Computed values

Zn2GeS4 (space group I-42m); r2SCAN meta-GGA; formation energy -0.73 eV/atom
orthorhombic PrGeSi (space group No. 74); r2SCAN meta-GGA; bulk modulus 76 GPa
trigonal Rh3Sn2 (space group No. 164); the Boltzmann equation for a metal (on r²SCAN's electron-phonon coupling, with PBEsol's spin-orbit correction); mean free path of electrons at 300 K 30.2 nm; phonon-limited resistivity at 300 K 7.58 μΩ cm; resistivity at 300 K of a square wire 8 nm wide in r2SCAN, with any correction for spin-orbit coupling 23.6 μΩ cm; Drude lifetime of the electrons at 300 K in r2SCAN, with any correction for spin-orbit coupling 37.0 fs; ratio of the highest to the lowest resistivity by direction in r2SCAN, with any correction for spin-orbit coupling 1.95; phonon-limited resistivity at 300 K along the best direction in r2SCAN, with any correction for spin-orbit coupling 6.35 μΩ cm
CaZn2As2 (space group P-3m1); HSE06 hybrid DFT; calculated least direct gap 1.23 eV; calculated band gap with spin-orbit coupling 1.12 eV; density 5.04 g/cm³; energy above competing phases -99 meV/atom [expt.: density 5.06 g/cm³ (CaAl2Si2 type, X-ray density, X-ray diffraction)]